Calculated properties

| Formula | Space group | Method | Remark | Result |
|---|---|---|---|---|
| CsRbSiSe2S | C2/m | r²SCAN+rVV10 | - | mean electron effective mass 1.20 m_e |
| Sm2Te2S | Cmcm | r²SCAN+rVV10 | - | electron density of states mass 0.47 m_e; effective density of conduction states at 300 K 8e+18 per cm³; distance to the next conduction band 0.64 eV; hole mass 0.43 m_e; hole density of states mass 0.42 m_e; effective density of valence states at 300 K 6.9e+18 per cm³ |
| La2CrAl3 | R-3m | r2SCAN | metallic, and in good metals electrons carry most of the heat | bulk over shear modulus 1.41; longitudinal sound speed 5.07 km/s; transverse sound speed 3.06 km/s; mean sound speed 3.39 km/s; Debye temperature 357 K; minimum lattice thermal conductivity 0.78 W/(m K) |
| Y2AuZn4Al3 | P-4m2 | r2SCAN | - | mean Bader basin volume (Y) 16.8 Å³; mean Bader basin volume (Au) 26.1 Å³; mean Bader basin volume (Zn) 21.2 Å³; mean Bader basin volume (Al) 13.4 Å³ |